DFT results

RuSc₂LiO₆ (space group P2₁/c, no. 14), Ca incorporated on the Sc sublattice (Ca_Sc), 1 in every 8 substituted by DFT-PBEsol (remark: not the ground state) → net spin moment of the cell 11 μB, largest spin moment on one atom 1.486 μB
tantala (space group Cmmm, no. 65), C incorporated on the O sublattice (C_O) (site 1 of 3), 1 in every 20 substituted by vdW-DF-cx → net spin moment of the cell 2 μB, largest spin moment on one atom 1.395 μB